Calculated properties

## OH-terminated amorphous Al₂O₃ (7.2 OH nm⁻²), Mo(CO)6 adsorbed on a full inhibitor layer of hexafluoroacetylacetone (enol) (bound by Hhfac + OH* → C5HO2F6* + H2O; 2.7 per nm²), less one molecule per cell,, cell footprint 1.11 nm²
ωB97M-V//r2SCAN+rVV10 results
remark: not checked against measurements; one patch of a glass that a learned potential made; the slab has a lower form
E_ads of the molecule (negative = bound): -0.59 eV

## bare Ru(0001), WCl5 adsorbed, 1.01 nm² cell
RPBE//r2SCAN+rVV10 results
remark: not checked against measurements
E_ads of the molecule (negative = bound): -2.46 eV

## amorphous HfO2 with 6.7 OH per nm², tetrakis(dimethylamido)hafnium adsorbed on a full inhibitor layer of 3-hexyne (bound by hexyne + H* → C6H11*; 2.5 per nm²), 1.19 nm² cell
rev-vdW-DF2//r2SCAN+rVV10 results
remark: not checked against measurements; one patch of a glass that a learned potential made
E_ads of the molecule (negative = bound): -0.67 eV

## amorphous Si3N4 with 4.3 NH2 and 4.3 NH per nm², bis(tert-butylimido)bis(dimethylamido)molybdenum adsorbed on a full inhibitor layer of butanal (bound by butanal → C4H8O*; 0.9 per nm²), 1.16 nm² cell
rev-vdW-DF2//r2SCAN+rVV10 results
remark: not checked against measurements; crowded by its periodic images; one patch of a glass that a learned potential made; the slab has a lower form
E_ads of the molecule (negative = bound): -1.09 eV

## bare W(110) slab, TaCl5 adsorbed on a full inhibitor layer of butanethiol (bound by BuSH → C4H9* + S* + ½ H2; 2.7 per nm²), less one molecule per cell,, cell footprint 1.48 nm²
optB88-vdW//r2SCAN+rVV10 results
remark: not checked against measurements
E_ads of the molecule (negative = bound): -3.03 eV

## OH-terminated amorphous SiO₂ (4.1 OH nm⁻²), MoO2Cl2 adsorbed on a full inhibitor layer of methanesulfonic acid (bound by MeSO3H + OH* → CH3SO3* + H2O; 3.4 per nm²), less one molecule per cell,, cell footprint 1.45 nm²
rev-vdW-DF2//r2SCAN+rVV10 results
remark: not checked against measurements; one patch of a glass that a learned potential made; the slab has a lower form
E_ads of the molecule (negative = bound): -0.59 eV

## bare TiN(100), dicarbonyl(methylcyclopentadienyl)(nitrosyl)molybdenum adsorbed on a full inhibitor layer of acetic acid (bound by AcOH → C2H3O2* + ½ H2; 5.6 per nm²), 1.78 nm² cell
r2SCAN+rVV10 results
remark: not checked against measurements
E_ads of the molecule (negative = bound): -0.51 eV

## bare Cu(111) slab, bis(ethylcyclopentadienyl)ruthenium adsorbed on a full inhibitor layer of 1,3-dimethylimidazol-2-ylidene (bound by IMe → C5H7N2* + ½ H2; 3.4 per nm²), less one molecule per cell,, cell footprint 1.48 nm²
rev-vdW-DF2//r2SCAN+rVV10 results
remark: not checked against measurements
E_ads of the molecule (negative = bound): -0.73 eV